compound, space group, case, functional, remark, result
the gas-phase reaction Ru(C2H5)Cp(CO)2 + Si(OH)3(Si(OH)3) → Ru(Si(OH)3)(C2H5)(CO)2 + Si(OH)3(cyclo[CHCHCHCHCH]), -, "second reactant: a molecular model of an oxygen vacancy, which is an Si-Si bond; surface modeled: silica", ωB97M-V//ωB97X-D3(BJ) (ωB97X-V for some structures), not checked against measurements, ΔH_rxn at 298 K 73.4 kJ/mol; Gibbs free energy of reaction at 100 °C and 1 bar 69.2 kJ/mol; Gibbs free energy of reaction at 200 °C and 1 bar 67.8 kJ/mol; Gibbs free energy of reaction at 300 °C and 1 bar 66.3 kJ/mol; Gibbs free energy of reaction at 400 °C and 1 bar 64.7 kJ/mol
amorphous In-Ga-Zn-O (In:Ga:Zn = 4:2:3), -, "O atom (bonded to 3 In and 1 Zn; 3.96 Å from the defect) at an O vacancy (charge +2; the missing O was bonded to 2 In, 1 Ga and 1 Zn; nearest metals In at 2.1 Å, Zn at 2.3 Å, Ga at 2.5 Å, In at 2.7 Å and In at 3.4 Å)", HSE06 on r²SCAN geometries, such values missed their lab check; a learned potential made the glass, ¹⁷O quadrupolar coupling constant C_Q -3.40 MHz
IrSi, "Pnma, orthorhombic", "vacancy-mediated Ru diffusion, Ir sublattice, paired with V_Ir, lattice parameters b < a < c", PBEsol on r²SCAN geometries, not checked against measurements; an upper bound; activation energies built on it missed their lab check, "in-plane migration barrier, (100) plane 2.96 eV; Em (3D), upper bound 3.24 eV; maximum saddle-point energy of the dopant-moving jumps, with the lowest dopant–vacancy pair as zero 2.82 eV"
Ta2C, P-3m1, Au on Ta's site, r²SCAN, -, magnetic moment on the Au atom 0 μB; Ω_rel 1.6 Å³; minimum Au-C distance 2.53 Å; minimum Au-Ta distance 2.79 Å
cubic ZnS (F-43m) with I on 6.25% of the S sites (1.6×10²¹ cm⁻³), -, "periodic array of neutral dopants, at the undoped r2SCAN lattice, no spin-orbit coupling", HSE06 on r²SCAN geometries, this method missed its lab check, "calculated Eg(doped) − Eg(undoped), taken between host-like band edges -0.257 eV"
ScAl7N8, Cm, "B on Sc's site, an ordered alloy", r²SCAN with HSE06 band edges, -, highest thermodynamically stable charge state 1 e; lowest thermodynamically stable charge state 0.00 e
monoclinic HfO2, P21/c, "Sr on Hf's site next to Ta on Hf's site, charge -2, spin 1/2, about C1 symmetry, nucleus: Ta with 7 O at 1.94 to 2.29 Å, part of the defect and with the most spin", DD-PBE0 on HSE06 geometries, "transition-metal guests' couplings missed their lab check; the orbital term is left out, and may be large; the isotropic part lacks core polarization", dipolar hyperfine coupling constant of ¹⁸¹Ta (T in A∥ = a_iso + 2T) -71.5 MHz
reaction HI* → H* + I* on Rh(111) precovered with 2.5 Me-amd per nm², -, "1.57 nm² cell, Me-amd: N,N'-dimethylacetamidinate", harmonic transition-state theory on optB88-vdW//rev-vdW-DF2, the same calculation in rev-vdW-DF2 missed its lab check on clean surfaces' barriers; any barrier to entering the layer is left out; the saddle is mainly another motion than the bond's breaking, "log10 of the reactive sticking coefficient at 300 °C, neglecting site blocking by the layer 0.0"
ZrHfO₄, "Pc, monoclinic", "(Sr_Hf–C_O) defect complex, polar orthorhombic phase, Hf and Zr in alternate (001) planes, charge 0, at a 3-fold site of O, C1 symmetry, local vibrational mode: the only one", PBEsol at r²SCAN's lattice, "its lab check passed, but had no case like this; the structure may be metastable in r2SCAN", harmonic vibrational wavenumber 941 cm^-1
polar orthorhombic (Pca21) HfO₂ with Mg on 6.25% of the cation sites and compensating vacancies on 3.12% of the O sites, -, "epitaxially strained to the (111) plane of the polar phase at -2% biaxial strain, in its own lowest-energy orientation, single Hf₃₀Mg₂O₆₂ SQS", r²SCAN+rVV10, -, effective coordination of Mg atoms 5.4; average first-shell bond length of Mg 2.071 Å; effective coordination of Hf atoms 6.6; average first-shell bond length of Hf 2.112 Å; effective coordination of O atoms 3.4; average first-shell bond length of O 2.109 Å
the reaction C2H4* → 2 CH2* on Co/Si-terminated CoSi2(110), -, -, harmonic transition-state theory on r²SCAN+rVV10//rev-vdW-DF2, the same calculation in rev-vdW-DF2 missed its lab check on barriers, "log10(kf/s⁻¹) at 200 °C 1.5; log10(kf/s⁻¹) at 300 °C 3.5; log10(kf/s⁻¹) at 400 °C 5.0; log10 kb (s⁻¹ per site, unit coverages) at 300 °C 0.0; log10 γ at 300 °C, γ = reaction probability per gas-surface collision -0.3"
one adsorbed aluminum atom at a step with a triangular microfacet (B type) on the (111) surface of palladium, -, -, transition-state theory on PBEsol, "the same calculation in r2SCAN+rVV10 missed its lab check on barriers; the adatom is metastable, as it's lower once it enters or rearranges the surface; the program warned about an electronic state", step-edge diffusion hop rate per path along the lower side of the step at 25 °C 1.7e+07 s⁻¹; step-edge diffusion hop rate per path along the lower side of the step at 100 °C 2e+08 s⁻¹; step-edge diffusion hop rate per path along the lower side of the step at 250 °C 3.4e+09 s⁻¹; step-edge diffusion hop rate per path along the lower side of the step at 400 °C 1.6e+10 s⁻¹
amorphous In-Ga-Zn-O (In:Ga:Zn = 1:4:1), -, "Ga atom (neighbours O at 1.83, 1.83, 1.85 and 1.89 Å; nearest metal Zn at 2.96 Å), quenched structure 4, no defects", r²SCAN ΔSCF, not checked against measurements; a learned potential made the glass, Ga 2p XPS binding energy shift vs. the mean over Ga atoms in the defect-free film -0.35 eV
rutile SnO₂, "P4₂/mnm, tetragonal", "(v_Sn–Ta_Sn) defect complex, charge -2, spin 1/2, about C1 symmetry, nucleus: Sn with 6 O at 1.93 to 2.12 Å, 2.1 Å from the atom with the most spin", DD-PBE0 on HSE06 geometries, the isotropic part lacks core polarization, isotropic ¹¹⁹Sn hyperfine coupling constant A_iso 152 MHz; anisotropic part (A∥ − a)/2 of the ¹¹⁹Sn hyperfine interaction 6.05 MHz
Ge₄SeS₃, "P-1, triclinic", "La_Ge, ordered-alloy cell, site 2i, S coordination number 3, mean interatomic distance to these S atoms 2.44 Å", r²SCAN+rVV10 with HSE06 band edges, a further charge may be stable; this method missed its lab check, highest thermodynamically stable charge state 1 e; lowest thermodynamically stable charge state 0.00 e
single Ti atom adsorbed on clean ZrN(100), -, -, rev-vdW-DF2, the same calculation in r2SCAN+rVV10 missed its lab check on metal adatoms; the program warned about an electronic state, adsorption energy relative to the free atom (negative = bound) -3.547 eV
"Ge(OH)₃-OSiH₃ + H₃O⁺ acid hydrolysis reaction (aqueous, Ge-O cleavage, SiGe oxide cluster model)", -, "associative attack at 1 molar etchant, with 6 more water molecules included explicitly", B3LYP-D4/C-PCM, "this method missed its lab check; probably too high, as the hydronium must stay beside the bond", free energy difference at 25 °C between the two points that fix the ωB97M-V barrier (upper minus lower) 47.3 kJ/mol
A-La₂O₃, -, "(Hf_La–F_O) defect complex, most favourable atomic arrangement for each defect charge", DD-r²SCAN, not checked against measurements, "(+/2+) level relative to the valence band maximum 5.19 eV; pressure dependence of the (+2/+1) level above EV, d(ET − EV)/dP 23 meV/GPa; linear pressure coefficient of E_CBM − ε(+2/+1) -20 meV/GPa"
pseudomorphic Al0.25Ga0.75N on GaN(0001), -, Al atom (bonded to 4 N at 1.85 to 2.13 Å; 2.0 Å from the defect's centre; 3.3 Å into the Al0.25Ga0.75N from the interface at the Ga face (0001) of GaN) at interstitial H (charge +1; 5.3 Å into the Al0.25Ga0.75N from the interface at the Ga face (0001) of GaN) in a stack, HSE06, one small model of the interface; the alloy is an ordered stand-in, "aluminum partial atomic charge (IAO scheme, ground state) 1.08 e"
gas-phase dissociative ionization e⁻ + Te(NH2)(NEt2) → Te(NEt2) + NH2⁺ + 2 e⁻, -, -, ωB97M-V//ωB97X-D3(BJ), not checked against measurements, thermochemical threshold at 0 K 13.30 eV
short-circuited VN(111)/HfO₂(001)/VN(111) capacitor with a polar Pca2_1 film and N-terminated electrodes, -, "film thickness 8 cation planes, misfit strain taken up by rock-salt VN, sharp interfaces, no domain walls, P measured from cubic fluorite", HSE06 band edges on the r²SCAN+rVV10 line-up, this method missed its lab check; an electrode reconstructed, hole injection barrier at the electrode to which the polarization points 1.40 eV
Mn substituting for Ti at the coincidence interface of C54 TiSi2(001) with bcc Ta(110), -, "one solute atom per 1.18 nm², matched at 6:15 surface cells, rotated by 10.7°, Ta strained by 1.6% and 0.2%, with a the shortest axis and c the longest", r²SCAN, "this method missed its lab check; an idealized interface, with no sites tried inside the Ta; the conductor would break within itself first", "change in ideal work of separation per segregant atom, Rice-Wang thermodynamic model, segregant on the Ta fracture surface (negative if embrittling) 0.97 eV; solute-induced change in work of separation, with the solute on the Ta side after fracture 0.13 J m⁻²"
amorphous In-Ga-Zn oxide (In:Ga:Zn = 5:1:3), -, "Zn atom (neighbours O at 1.99, 2.03, 2.04 and 2.21 Å; H at 1.66 Å; nearest metal In at 2.99 Å; 1.66 Å from the defect) at an O vacancy holding one H (charge -1; as H on metal; the missing O was bonded to 3 In and 1 Zn; nearest metals In at 1.6 Å, In at 2.0 Å, Zn at 2.1 Å, In at 2.7 Å and In at 3.4 Å)", r²SCAN, "such values missed their lab check; a learned potential made the glass; it may ionize in a larger cell; metals trap two of the electrons, and in HSE06 such forms are almost never as stable as charge +1", C_Q(⁶⁷Zn) 12.9 MHz; EFG asymmetry parameter η 0.42
amorphous In-Ga-Zn oxide (In:Ga:Zn = 2:1:3), -, "Zn atom (bonded to 4 O; to 5 O without the defect; 2.75 Å from the defect) at interstitial H (charge -1; as H on metal; nearest metals Zn at 1.6 Å, Zn at 1.7 Å, Zn at 2.8 Å, Zn at 2.8 Å and Ga at 3.0 Å)", LAK on r²SCAN geometries, such values missed their lab check; a learned potential made the glass; usually not the lowest form at this charge, C_Q(⁶⁷Zn) -19.5 MHz
amorphous In-Ga-Zn-O (In:Ga:Zn = 2:3:1), -, "O atom (bonded to 2 In and 1 Ga; 3.28 Å from the defect) at interstitial H (charge +1; as a hydroxyl; nearest metals Ga at 2.5 Å, In at 2.6 Å, Ga at 2.7 Å, In at 2.9 Å and Ga at 2.9 Å)", HSE06 on r²SCAN geometries, such values missed their lab check; a learned potential made the glass, ¹⁷O quadrupolar coupling constant C_Q 5.82 MHz
isolated Ti adatom on Cu(100) under 1.5% biaxial tensile strain, -, -, PBEsol, the same calculation in r2SCAN+rVV10 missed its lab check on metal adatoms, adsorption energy relative to the free atom (negative = bound) -4.177 eV
(100)-oriented orthorhombic Hf₀.₅Zr₀.₅O₂ on amorphous SiO₂, -, added Al atom (bonded to 4 O at 1.76 to 1.89 Å; 1.6 Å into the orthorhombic Hf0.5Zr0.5O2 from the interface) at an O vacancy with 2 Al in place of Hf and Zr beside it (charge +2; 1.2 Å into the orthorhombic Hf0.5Zr0.5O2 from the interface) in a stack, r²SCAN ΔSCF on HSE06 geometries, atoms' shifts narrowly missed their lab check; one small model of the interface; the alloy is an ordered stand-in, "core-level Al 2p binding energy (from the valence band maximum of orthorhombic Hf0.5Zr0.5O2, calibrated to one measured line) 73.05 eV"
GaP, -, "(Hᵢ–v_P) defect complex, charge +2, C3v symmetry, local vibrational mode: the 2nd highest of 2, a bend or wag of H across its bond to Ga, 2-fold degenerate", HSE06 at r²SCAN's lattice, -, "harmonic vibrational frequency (64-site supercell, single k-point) 561 cm^-1"
transition state of the gas-phase abstraction MoH2(EtCp)2 + OH → MoH2(cyclo[C(CHCH3)CHCHCHCH])(EtCp) + H2O, -, on the S = 1/2 spin surface, ωB97X-D3(BJ), -, imag. freq. (abs. value) 1487 cm^-1; additional inter-reactant Mo–O bond distance 2.59 Å; Mo–O Mayer BO (additional inter-reactant bond) 0.36; net Hirshfeld charge on the first reactant moiety 0.23 e; α minus β electron population on the first reactant's atoms 0.86
reaction MoCp(CO)2(NO)* → Mo(CO)2(NO)* + (Cp)* on Mo(321) precovered with 10.8 NH per nm², -, A = 1.67 nm², r²SCAN+rVV10//rev-vdW-DF2, "the same calculation in rev-vdW-DF2 missed its lab check on clean surfaces' barriers; the barrier may be far too high, as the path may not begin at the reactant's lowest pose; only an estimate, as no saddle converged", apparent activation energy relative to the gas-phase reactant -0.24 eV
V_O–H complex near the a-Al₂O₃/a-SiO₂ interface, -, 0.5 Å into the a-SiO₂ from interface 1, HISS, one site in one model; includes a wider rearrangement of the stack; the passivant doesn't stay bonded at the defect; an unsure charge correction; its depth differs with its charge; not checked against measurements, "binding energy Eb referenced to an isolated H atom, positive for a bound state, for the Fermi level at the valence band maximum of amorphous Al₂O₃ 5.77 eV"
tetragonal TiSrO₃, "I4/mcm, tetragonal", "Mn_Ti, total magnetic moment 4 μB for q = -1 and 5 μB for q = -2", DD-r²SCAN + one-dimensional multiphonon theory with HSE06 coupling, "depends on the cell's size; may include a distortion of the host itself; from an extrapolated curve; such values missed their lab check badly, and real capture can be far faster", "direct nonradiative multiphonon electron capture cross section at room temperature, initial charge state -1 8.9e-17 cm²"